Calculations on As on the Te site (AsTe) (6-fold site) in Rb2SnTe5 [#69] (1 in 20) with DFT-r2SCAN (remark: doubtful: the k-mesh, or the interpolation on it, may be too coarse) yield a unit cell dimension a of 12.39 angstrom and a unit cell dimension b of 12.64 angstrom. With DFT-PBEsol, we obtain for the (110) surface of ScHfCuGa [F-43m] (4.6 Å film) a vacuum work function of 3.61 eV. With DFT-HSE06, we obtain for Nb8Mn5Fe3 [#221] a net spin moment of 0.26 μB/atom. With DFT-HSE06, we obtain for Ti5NbNi6Ag3 [#65] (middle pair) a N(E) within ~0.4 eV of E_F of 0.553 states/eV per atom.